When rhombohedral Mg$_5$Ag (space group R32) is calculated with DFT-r2SCAN, the Fermi-level density of states is 0.26 per eV per atom.

We ran DFT-r2SCAN on tetragonal Ca$_2$RhZn$_3$Ge$_4$ (space group P$\bar{4}$m2) and found that its Fermi-level density of states is 0.36 per eV per atom.

We ran DFT-r2SCAN on tetragonal Fe$_5$Zn$_2$Ga (space group I4/mmm) and found that its Fermi-level density of states is 0.43 per eV per atom.

When cubic HfNiCu$_4$ (space group F$\bar{4}$3m) is calculated with DFT-r2SCAN, the Fermi-level density of states is 0.36 per eV per atom.

We ran DFT-r2SCAN on tetragonal YMg$_6$Ti (space group P4/mmm) and found that its Fermi-level density of states is 0.29 per eV per atom.

When rhombohedral Sc$_8$P$_3$OS$_3$ (space group R$\bar{3}$m) is calculated with DFT-r2SCAN, the Fermi-level density of states is 0.41 per eV per atom.

When orthorhombic GdMoC$_2$ (space group Pnma) is calculated with DFT-r2SCAN, the Fermi-level density of states is 0.32 per eV per atom.

When Ba2Pt4In3Ge (space group P-4m2) is calculated with DFT-r2SCAN, the Fermi-level density of states is 0.48 per eV per atom.

We ran DFT-r2SCAN on rhombohedral PdAl$_4$Si (space group R$\bar{3}$m) and found that its Fermi-level density of states is 0.30 per eV per atom.

When Hf2MoC3 (space group P-3m1) is calculated with DFT-r2SCAN, the Fermi-level density of states is 0.21 per eV per atom.

When monoclinic Ca$_3$N$_4$ (space group C2/m) is calculated with DFT-r2SCAN, the Fermi-level density of states is 0.25 per eV per atom.

We ran DFT-r2SCAN on tetragonal LaMg$_4$Cu$_2$ (space group P4$_2$/mnm) and found that its Fermi-level density of states is 0.47 per eV per atom.